{"formula": "amorphous Hf54Y46 oxide", "xc": "r2SCAN+rVV10", "remark": "a learned potential made the glass; this method failed its lab check; its conductivities tend to be low", "thermal conductivity (Allen-Feldman, 300 K) [W m-1 K-1]": 0.868, "Dth at 300 K [mm²/s]": 0.350}
{"formula": "glassy (Ta2O5)0.575(TiO2)0.299(ZrO2)0.126", "xc": "r2SCAN+rVV10", "remark": "a learned potential made the glass; this method failed its lab check; its conductivities tend to be low", "thermal conductivity (Allen-Feldman, 300 K) [W m-1 K-1]": 0.716, "Dth at 300 K [mm²/s]": 0.315}
{"formula": "glassy HfO2–BaO (78 mol% HfO2, 22 mol% BaO)", "xc": "r2SCAN+rVV10", "remark": "a learned potential made the glass; this method failed its lab check; its conductivities tend to be low", "thermal conductivity (Allen-Feldman, 300 K) [W m-1 K-1]": 0.668, "Dth at 300 K [mm²/s]": 0.297}
{"formula": "glassy Sb26Se74 (at.%)", "xc": "r2SCAN+rVV10", "remark": "a learned potential made the glass; this method failed its lab check; its conductivities tend to be low", "thermal conductivity (Allen-Feldman, 300 K) [W m-1 K-1]": 0.154, "Dth at 300 K [mm²/s]": 0.116}
{"formula": "amorphous B58H33Si9 at 1.526 g/cm³", "xc": "r2SCAN+rVV10", "remark": "a learned potential made the glass; this method failed its lab check; its conductivities tend to be low", "thermal conductivity (Allen-Feldman, 300 K) [W m-1 K-1]": 0.404, "Dth at 300 K [mm²/s]": 0.221}
{"formula": "amorphous La56Sr19Zr17Ti8 oxide", "xc": "r2SCAN+rVV10", "remark": "a learned potential made the glass; this method failed its lab check; its conductivities tend to be low", "thermal conductivity (Allen-Feldman, 300 K) [W m-1 K-1]": 0.746, "Dth at 300 K [mm²/s]": 0.348}
{"formula": "glassy (HfO2)0.608(Nb2O5)0.139(La2O3)0.127(TiO2)0.127", "xc": "r2SCAN+rVV10", "remark": "a learned potential made the glass; this method failed its lab check; its conductivities tend to be low", "thermal conductivity (Allen-Feldman, 300 K) [W m-1 K-1]": 0.801, "Dth at 300 K [mm²/s]": 0.332}
{"formula": "glassy Ge36Si17As16Te31 (at.%)", "xc": "r2SCAN+rVV10", "remark": "a learned potential made the glass; this method failed its lab check; its conductivities tend to be low", "thermal conductivity (Allen-Feldman, 300 K) [W m-1 K-1]": 0.177, "Dth at 300 K [mm²/s]": 0.127}
{"formula": "glassy (HfO2)0.743(TiO2)0.147(Al2O3)0.047(ZrO2)0.063", "xc": "r2SCAN+rVV10", "remark": "a learned potential made the glass; this method failed its lab check; its conductivities tend to be low", "thermal conductivity (Allen-Feldman, 300 K) [W m-1 K-1]": 0.862, "Dth at 300 K [mm²/s]": 0.337}
{"formula": "amorphous Hf89Ba11 oxide", "xc": "r2SCAN+rVV10", "remark": "a learned potential made the glass; this method failed its lab check; its conductivities tend to be low", "thermal conductivity (Allen-Feldman, 300 K) [W m-1 K-1]": 0.743, "Dth at 300 K [mm²/s]": 0.313}
{"formula": "glassy Ta2O5–La2O3–Al2O3 (77 mol% Ta2O5, 12 mol% La2O3, 11 mol% Al2O3)", "xc": "r2SCAN+rVV10", "remark": "a learned potential made the glass; this method failed its lab check; its conductivities tend to be low", "thermal conductivity (Allen-Feldman, 300 K) [W m-1 K-1]": 0.657, "Dth at 300 K [mm²/s]": 0.301}
{"formula": "glassy Ge42Te20S38 (at.%)", "xc": "r2SCAN+rVV10", "remark": "a learned potential made the glass; this method failed its lab check; its conductivities tend to be low", "thermal conductivity (Allen-Feldman, 300 K) [W m-1 K-1]": 0.177, "Dth at 300 K [mm²/s]": 0.130}
{"formula": "glassy In10Ge8As50Se32 (at.%)", "xc": "r2SCAN+rVV10", "remark": "a learned potential made the glass; this method failed its lab check; its conductivities tend to be low", "thermal conductivity (Allen-Feldman, 300 K) [W m-1 K-1]": 0.176, "Dth at 300 K [mm²/s]": 0.120}
{"formula": "glassy Si0.87Ba0.13O0.66N0.81", "xc": "r2SCAN+rVV10", "remark": "a learned potential made the glass; this method failed its lab check; its conductivities tend to be low", "thermal conductivity (Allen-Feldman, 300 K) [W m-1 K-1]": 0.896, "Dth at 300 K [mm²/s]": 0.482}
{"formula": "glassy (In2O3)0.266(SnO2)0.342(GeO2)0.228(SiO2)0.165", "xc": "r2SCAN+rVV10", "remark": "a learned potential made the glass; this method failed its lab check; its conductivities tend to be low", "thermal conductivity (Allen-Feldman, 300 K) [W m-1 K-1]": 0.694, "Dth at 300 K [mm²/s]": 0.291}
{"formula": "amorphous Ge35Sn12S53", "xc": "r2SCAN+rVV10", "remark": "a learned potential made the glass; this method failed its lab check; its conductivities tend to be low", "thermal conductivity (Allen-Feldman, 300 K) [W m-1 K-1]": 0.229, "Dth at 300 K [mm²/s]": 0.149}
{"formula": "glassy (ZrO2)0.45(HfO2)0.36(MgO)0.19", "xc": "r2SCAN+rVV10", "remark": "a learned potential made the glass; this method failed its lab check; its conductivities tend to be low", "thermal conductivity (Allen-Feldman, 300 K) [W m-1 K-1]": 0.921, "Dth at 300 K [mm²/s]": 0.358}
{"formula": "amorphous Hf49Ta23Mg17Al11 oxide", "xc": "r2SCAN+rVV10", "remark": "a learned potential made the glass; this method failed its lab check; its conductivities tend to be low", "thermal conductivity (Allen-Feldman, 300 K) [W m-1 K-1]": 0.799, "Dth at 300 K [mm²/s]": 0.319}
{"formula": "amorphous Zr36Ti27Hf22Y15 oxide", "xc": "r2SCAN+rVV10", "remark": "a learned potential made the glass; this method failed its lab check; its conductivities tend to be low", "thermal conductivity (Allen-Feldman, 300 K) [W m-1 K-1]": 0.948, "Dth at 300 K [mm²/s]": 0.378}
{"formula": "glassy ZrO2–BaO–TiO2 (76 mol% ZrO2, 17 mol% BaO, 7 mol% TiO2)", "xc": "r2SCAN+rVV10", "remark": "a learned potential made the glass; this method failed its lab check; its conductivities tend to be low", "thermal conductivity (Allen-Feldman, 300 K) [W m-1 K-1]": 0.845, "Dth at 300 K [mm²/s]": 0.361}
{"formula": "amorphous Nb78La8Ta8Si6 oxide", "xc": "r2SCAN+rVV10", "remark": "a learned potential made the glass; this method failed its lab check; its conductivities tend to be low", "thermal conductivity (Allen-Feldman, 300 K) [W m-1 K-1]": 0.706, "Dth at 300 K [mm²/s]": 0.343}
{"formula": "glassy In2O3–Ga2O3–ZnO (34.4 mol% In2O3, 21.9 mol% Ga2O3, 43.8 mol% ZnO)", "xc": "r2SCAN+rVV10", "remark": "a learned potential made the glass; this method failed its lab check; its conductivities tend to be low", "thermal conductivity (Allen-Feldman, 300 K) [W m-1 K-1]": 0.793, "Dth at 300 K [mm²/s]": 0.308}
{"formula": "a-SiLaOxNy (Si:La = 93:7, O:N = 37:63)", "xc": "r2SCAN+rVV10", "remark": "a learned potential made the glass; this method failed its lab check; its conductivities tend to be low", "thermal conductivity (Allen-Feldman, 300 K) [W m-1 K-1]": 1.09, "Dth at 300 K [mm²/s]": 0.550}
{"formula": "glassy In8Se61S31 (at.%)", "xc": "r2SCAN+rVV10", "remark": "a learned potential made the glass; this method failed its lab check; its conductivities tend to be low", "thermal conductivity (Allen-Feldman, 300 K) [W m-1 K-1]": 0.131, "Dth at 300 K [mm²/s]": 0.0999}
{"formula": "glassy (ZrO2)0.7(PbO)0.3", "xc": "r2SCAN+rVV10", "remark": "a learned potential made the glass; this method failed its lab check; its conductivities tend to be low", "thermal conductivity (Allen-Feldman, 300 K) [W m-1 K-1]": 0.713, "Dth at 300 K [mm²/s]": 0.318}
{"formula": "glassy SiO2–ZrO2 (83 mol% SiO2, 17 mol% ZrO2)", "xc": "r2SCAN+rVV10", "remark": "a learned potential made the glass; this method failed its lab check; its conductivities tend to be low", "thermal conductivity (Allen-Feldman, 300 K) [W m-1 K-1]": 0.828, "Dth at 300 K [mm²/s]": 0.477}
{"formula": "glassy Si0.7Mg0.3O0.52N0.78", "xc": "r2SCAN+rVV10", "remark": "a learned potential made the glass; this method failed its lab check; its conductivities tend to be low", "thermal conductivity (Allen-Feldman, 300 K) [W m-1 K-1]": 1.24, "Dth at 300 K [mm²/s]": 0.571}
{"formula": "glassy (SiO2)0.675(La2O3)0.25(TiO2)0.075", "xc": "r2SCAN+rVV10", "remark": "a learned potential made the glass; this method failed its lab check; its conductivities tend to be low", "thermal conductivity (Allen-Feldman, 300 K) [W m-1 K-1]": 0.638, "Dth at 300 K [mm²/s]": 0.312}
{"formula": "glassy (Al2O3)0.449(TiO2)0.551", "xc": "r2SCAN+rVV10", "remark": "a learned potential made the glass; this method failed its lab check; its conductivities tend to be low", "thermal conductivity (Allen-Feldman, 300 K) [W m-1 K-1]": 1.42, "Dth at 300 K [mm²/s]": 0.542}
{"formula": "glassy In2O3–WO3 (83.5 mol% In2O3, 16.5 mol% WO3)", "xc": "r2SCAN+rVV10", "remark": "a learned potential made the glass; this method failed its lab check; its conductivities tend to be low", "thermal conductivity (Allen-Feldman, 300 K) [W m-1 K-1]": 0.757, "Dth at 300 K [mm²/s]": 0.307}
{"formula": "glassy (La2O3)0.353(TiO2)0.331(ZrO2)0.23(Sc2O3)0.086", "xc": "r2SCAN+rVV10", "remark": "a learned potential made the glass; this method failed its lab check; its conductivities tend to be low", "thermal conductivity (Allen-Feldman, 300 K) [W m-1 K-1]": 0.822, "Dth at 300 K [mm²/s]": 0.355}
{"formula": "glassy Sn15Te78Se7 (at.%)", "xc": "r2SCAN+rVV10", "remark": "a learned potential made the glass; this method failed its lab check; its conductivities tend to be low", "thermal conductivity (Allen-Feldman, 300 K) [W m-1 K-1]": 0.144, "Dth at 300 K [mm²/s]": 0.125}